{"compound": "ZrMoS4", "space_group": "Pmmn", "system": "+2.4% uniaxial strain along [100]", "method": "HSE06+D3(BJ)", "elastic strain energy [meV/atom]": 5.686, "uniaxial normal stress (compression negative) [GPa]": 3.844}